{"formula": "gas-phase oxidative addition Pt(CH3)2(cod) + Cl2 → Pt(CH3)2(cod)Cl2", "case": "cod: 1,5-cyclooctadiene", "xc": "ωB97X-D3(BJ)", "remark": "a species has a lower, rearranged form; a species has a lower isomer", "r(Cl···Cl) in the product, broken bond [Å]": 3.24, "bond order (Mayer) of the cleaved chlorine–chlorine bond in the reaction product": 0.00, "Pt-Cl distance of the shorter new bond in the product [Å]": 2.31, "Mayer bond order of the shorter newly formed Pt-Cl bond in the product": 0.86, "length of the longer newly formed Pt–Cl bond in the product [Å]": 2.44, "Mayer bond order between Pt and Cl for the longer new bond in the product": 0.67}